r2SCAN+D3(BJ) predicts that H4MgCdO4 in C2/m, #12 has an avg. interlayer spacing of 4.569 Å.
r2SCAN+D3(BJ) gives Bi2Sb2SeTe5 in C2/m an avg. interlayer spacing of 10.35 Å.
rVV10 predicts that NiFeI4 in P21/m, #11 has an avg. interlayer spacing of 6.651 Å.
PBE+D3(BJ) gives Ta2PdS5Se in Cm, #8 an avg. interlayer spacing of 5.765 Å.
rev-vdW-DF2 gives MoSeTe in Cm, #8 an avg. interlayer spacing of 6.828 Å.
PBE+D3(BJ) predicts that RhTiCl6 in C2, #5 has an avg. interlayer spacing of 5.828 Å.
PBE+D3(BJ) gives WMo2S3Se3 in Cm an avg. interlayer spacing of 6.221 Å.
rev-vdW-DF2 predicts that Ni2Cl3Br in C2/m has an avg. interlayer spacing of 5.826 Å.